First-principles data

We ran rev-vdW-DF2 on tungstenite (tungsten disulfide) (P6$_{3}$/mmc) (at 0.5 GPa) and found that its enthalpy with the R3m phase taken as zero is -0.69 meV atom⁻¹.